With r2SCAN+rVV10, we obtain for wurtzite Al₀.₆₇Sc₀.₃₃N alloyed with Ga at 8.33% of the cation sites ((0001) thin film under 0% biaxial strain, one quasirandom Al₂₈Sc₁₆Ga₄N₄₈ supercell, monodomain state) (remark: not checked against measurements) an elastic stiffness C11 of 309 GPa, an elastic stiffness C12 of 151 GPa, an elastic stiffness C13 of 133 GPa, an elastic stiffness C33 of 211 GPa and an elastic stiffness C44 of 99 GPa.
With r2SCAN+rVV10, we obtain for beryllium- and zirconium-codoped wurtzite AlN, with 8.33% and 8.33% of cation sites occupied, respectively (relaxed lattice parameters and positions (zero stress), one Al₄₀Be₄Zr₄N₄₈ SQS, no configurational averaging) a mean Born effective charge of nitrogen at right angles to the c axis of -2.61 e and a mean Z*∥(N), parallel to c of -2.81 e.